Q: What does transition-state theory on ωB97M-V//r2SCAN+rVV10 give for the reaction [C5H13O2Si]* + Ru(chd)(CO)3 → [C5H13O2Si]Ru(chd)(CO)2* + CO (Ru(chd)(CO)3 = tricarbonyl(1,3-cyclohexadiene)ruthenium) at a full inhibitor layer of trimethoxy(propyl)silane (bound by Si(nPr)(OMe)3 + H* → SiC5H13O2* + CH4O; 2.8 per nm²) on a-SiO₂ (4.1 OH/nm²) (10 Pa gas pressure, 1.45 nm² cell) (remark: not checked against measurements; one patch of a glass that a learned potential made; the slab has a lower form; with estimated vibrations)?
A: The Arrhenius activation energy of desorption of the gaseous product (250 °C) is 0.11 eV and the log10 of the rate constant of desorption of the gaseous product in s⁻¹ (250 °C) is 11.0.